Compound	System	Theory	Remark	Hf 4f7/2 core-level shift with respect to the substrate line [eV]	Initial-state Hf 4f7/2 chemical shift referenced to the substrate signal [eV]	Hf 4f7/2 core-level shift from the substrate line (final-state part only) [eV]
bare monoclinic HfO2(-111)	surface Hf atom (bonded to 6 O, and to S of the adsorbate; 1.3 Å below the adsorbate-free surface's top heavy atom) beside reacted MeSH (split into CH3S (on Hf) and H (on O)), coverage 0.76 per nm²	r²SCAN ΔSCF on r²SCAN+rVV10 geometries	its lab check passed, but had no case like this; other products may be lower; less sure for a transition metal in a compound	-0.12	-0.08	-0.04